formula & case & method & average Born effective charge of O perpendicular to the c axis [e] & mean BEC of O along c [e] \\
\hline
wurtzite ZnO with Na on 8.33% of the cation sites and Al on 8.33% of the cation sites & stress-free, one quasi-random Zn40Na4Al4O48 cell & r2SCAN+rVV10 & -2.02 & -2.06 \\
wz-Zn$_{0.67}$Mg$_{0.33}$O with a cation-site Be concentration of 16.7% & stress-free, one quasi-random Zn24Mg16Be8O48 cell & r2SCAN+rVV10 & -1.94 & -2.00 \\
cation-deficient wurtzite Zn$_{0.67}$Mg$_{0.33}$O with 2.08% of cation sites vacant to compensate Y on 4.17% of cation sites & stress-free, one quasi-random Zn29Mg16Y2O48 cell & r2SCAN+rVV10 & -1.98 & -2.05 \\
wurtzite-type Al$_{0.67}$Sc$_{0.33}$N containing O at 6.25% of anion sites and charge-balancing cation vacancies at 2.08% of cation sites & stress-free, one quasi-random Al31Sc16N45O3 cell & r2SCAN+rVV10 & -2.12 & -2.81 \\